Calculated properties

amorphous Ga-Zn mixed oxide with a molar Ga-to-Zn ratio of 1:2, O atom (bonded to 1 Ga and 3 Zn at 1.97 to 2.08 Å), quenched structure 3, no defects
functional: LAK on r2SCAN geometries
remark: such values missed their lab check; a learned potential made the glass
NQCC C_Q for ¹⁷O: 2.39 MHz

non-crystalline In–Ga–Zn oxide with [In]:[Ga]:[Zn] = 1:3:6, O atom (bonded to 1 Ga and 2 Zn; 3.28 Å from the defect) at interstitial H (charge -1; as H on metal; nearest metals Zn at 1.7 Å, Ga at 1.9 Å, Zn at 2.1 Å, Ga at 2.4 Å and Zn at 2.9 Å)
functional: LAK on r2SCAN geometries
remark: such values missed their lab check; a learned potential made the glass; usually not the lowest form at this charge
NQCC C_Q for ¹⁷O: 3.66 MHz